Computed values

compound & space group & case & theory & calculated band gap [eV] \\
\hline
tetragonal PdPt2Sc & P4/mmm & - & HSE06 & 0.00 \\
monoclinic HfSnSi2O8 & C2/m & - & B1WC & 4.48 \\
tetragonal AgCuTi4Zr2N2 & I4/mmm & - & HSE06 & 0.00 \\
Cu4Zn2Sn2SeS7 & Pm & - & HSE06 & 1.17 \\
orthorhombic NaK2Br3 & Immm & - & rev-vdW-DF2 & 4.01 \\
monoclinic TiZrTe4 & C2/m & at a pressure of 1 GPa & HSE06+D3(BJ) & 0.00 \\
triclinic Ga2ZnSTeSe2 & P1 & - & r²SCAN & 1.86 \\
Zn5Si & P-62m & on the lattice of Cu5Si & r²SCAN & 0.00 \\
triclinic Pb5Sn3O12 & P1 & (001) biaxial strain, ε = +0.5% & HSE06 & 1.66 \\
tetragonal ZnRh2CaSi & I4mm & at a pressure of 5 GPa & LDA & 0.00 \\
rhombohedral Mo3S5Se & R3 & lattice fixed to that of Zr3S5Se & vdW-DF2 & 0.34 \\
monoclinic Ag2La2O5 & C2/m & (100) biaxial strain, ε = -3% & PBEsol & 0.00 \\